Simulation summary

Mg2ZnO3 [Ama2] by DD-RSH-CAM -> calculated largest Eg near the Fermi energy 6.072 eV, calculated energy gap between occupied and unoccupied states 6.072 eV
Pt2PdNi4 [R3m] by PET-OMat-S (machine-learned potential) -> bulk modulus 204 GPa